First-principles data

PBE gives Cd1 Mg1 S3 Zn1 [P3m1] (+2.4% biaxial strain in the (0001) plane) an orientationally averaged effective hole mass (harmonic average) of 0.506 m0, an elastic strain energy of 8.054 meV atom⁻¹ and an average in-plane stress (σxx + σyy)/2 (tensile > 0) of 2.405 GPa. PBEsol gives Y3Ga2Al3N8 [Pm] an orientationally averaged effective hole mass (harmonic average) of 1.519 m0.